crystal & method & result \\
\hline
oxygen on a monolayer of Ru on Os on Ru(0001) & PET-MAD (a learned potential) & ΔE_ads(O, θ = 1/4 ML) -3.38 eV; differential Ead of O (θ from 1/4 to 1/2 ML) -3.41 eV; differential Ead of O (θ from 1/2 to 1 ML) -2.33 eV; surface-normal vibrational wavenumber of O at 1/4 ML 505 1/cm \\
sample 14 of the contact of amorphous Ti₀.₅₀Si₀.₅₀ on silicon with Si replaced by Sb at plane 5, site 4 (4 Si neighbours) & r2SCAN & ΔV on dopant incorporation 7.57 Å³; residual energy after dopant removal 0.00015 eV; unrecovered volume change after removing the dopant (magnitude) 0.22 Å³ \\
Sb-for-Si substitution in layer 1 of a-Pt₀.₅₀Si₀.₅₀/Si interface sample 1 (site 4, NN: 1 Pt + 3 Si) & a tunnelling model on r2SCAN (VASP, relaxed) & log10 of the specific contact resistance in Ω cm² -9.11 \\
in-film Se-on-Si substitution with 2 Ti and 4 Si neighbours at the a-Ti₀.₅₀Si₀.₅₀-on-Si contact (site 1, wide sample 4) & a tunnelling model on HSE06 + spin-orbit coupling & log10 of the specific contact resistance in Ω cm² -9.14 \\
Ga at film void site 1 (neighbors Ti ×3, Ge ×3, Si ×2) in a-Ti₀.₅₀(Si,Ge)0.50/Si₀.₅Ge₀.₅ contact stack sample #16 & PET-MAD (a learned potential, unrelaxed) & segregation energy E_seg from the bulk 0.873 eV \\
in-film In-on-Si substitution with 4 Ti and 3 Si neighbours at the a-Ti₀.₅₀Si₀.₅₀-on-Si contact (site 10, wide sample 10) & a tunnelling model on r2SCAN (VASP, relaxed) & log10 of the specific contact resistance in Ω cm² -8.90 \\
a-SiO₂ model A O diffusion path O→Si⁴⁺→O (site 1, θ(Si-O-Si) = 119° and 138°) & r2SCAN (VASP, relaxed, test path: True) & reaction energy of the hop 0.205 eV; migration barrier 1.97 eV \\
atomic oxygen on the Pt–Pt–Pd(111) surface strained by +2.2% & PET-MAD (a learned potential) & ΔE_ads(O, θ = 1/4 ML) -2.20 eV; differential Ead of O (θ from 1/4 to 1/2 ML) -1.57 eV; differential Ead of O (θ from 1/2 to 1 ML) -0.467 eV; surface-normal vibrational wavenumber of O at 1/4 ML 440 1/cm \\
O₂ on strained Rh(111) (ε = -2%) with 1/2 ML O* & HSE06 (our DFT code) & E_act (O₂ diss.) 1.2 eV; E_ads(O₂, dissociative) -1.09 eV; work function of the surface before the arrival of O₂ 6.64 eV \\
oxygen on the (110) face of niobium after a 1-langmuir dose of O₂ at 350 K & kinetic Monte Carlo on PET-MAD (a learned potential) & oxygen coverage 0.34 ML \\
Si hopping along O-Si⁴⁺-O at a Si(001)/SiO2 interface, model B (around 1: Si-O-Si 123° and 150°) at -3.0% strain & r2SCAN (VASP, relaxed) & formation energy (reference: atom in c-Si) 4.43 eV; reaction energy of the hop -0.842 eV \\
GB in Ru with boundary plane (101̄1) & r2SCAN (our DFT code, on a learned potential's structure) & specific GB resistivity γ 0.2692 fΩ m² \\
Σ19(331) grain boundary in Cu with B in hole 1 and H in hole 2 & r2SCAN & energy of segregation per defect -0.622 eV; GB energy -0.516 J/m^2; excess volume per unit area 0.635 angstrom; specific GB resistivity γ 0.561 fΩ m² \\
Te hopping along Si⁰-Si²⁺-O at a Si(001)/SiO2 interface, model B (entry 21: Si-Si 2.35 Å, Si-O-Si 142°) at -1.5% strain with charge +1 & PET-MAD (a learned potential) & reaction energy of the hop 1.39 eV; migration barrier 2.41 eV \\
B substituting for Ge in plane 3 (site 3, 2 Ge and 2 Si neighbors) at the a-Ti₀.₅₀(Si,Ge)0.50/Si₀.₅Ge₀.₅ interface, sample 1 & PET-MAD (a learned potential, unrelaxed) & segregation energy E_seg from the bulk -0.0115 eV \\
Si₀.₅Ge₀.₅ contacted by an amorphous Ti₀.₅₀(Si,Ge)0.50 film containing antimony on germanium site 1 (adjacent to 3 Ti, 1 Ge and 3 Si, sample 21) & r2SCAN (VASP, relaxed, spin orbit: False) & segregation energy E_seg from the bulk -1.03 eV; electron barrier height shift -0.0209 eV; ΔV on dopant incorporation 7.94 Å³ \\